pristine GaAs(110) after adsorption of 0.7 HBr/nm², reaction HBr(g) → HBr(surface, split or whole), A = 1.35 nm² per surface cell by RPBE//r2SCAN+rVV10 (remark: r2SCAN+rVV10 missed its lab check on metals) -> mean ΔE_rxn from zero up to this coverage -0.82 eV
alpha-Al2O3 (R-3c), fluorine at the oxygen position, total magnetic moment 1 μB for q = 0 and 0 μB for q = -1 by HISS (remark: one charge is never the lowest (negative U); it has rearranged away from the named sites; one vibration describes it poorly; such barriers missed their lab check, and real ones can be far lower) -> classical barrier for electron capture at charge state 0 (configuration-coordinate diagram) 0.12 eV, Marcus barrier for electron capture in charge state 0 0.08 eV
ferroelectric orthorhombic HfO2, scandium–silicon defect pair (Sc_Hf–Si_Hf), charge -2, spin 1/2, about C1 symmetry, nucleus: Sc with 7 O at 2.13 to 2.35 Å, part of the defect, 3.25 Å from the atom with the most spin by HSE06 (remark: transition-metal guests' couplings missed their lab check; the electron may be partly the host's own) -> a_iso(⁴⁵Sc) 6.28 MHz, ⁴⁵Sc dipolar hyperfine coupling constant T (A∥ = a_iso + 2T) 1.23 MHz
Mo2C (Pbcn), Cl trapped at a vacancy of Mo, Cl next to 3 Mo and 4 C, host C displaced off the lattice sites, including the vacancy's formation, Cl taken from Cl2 gas, removed Mo referred to the pure element by RPBE on rescaled r2SCAN geometries (remark: not checked against measurements) -> solution energy without ZPE correction 3.86 eV, solution energy E_sol with r²SCAN ZPE 3.90 eV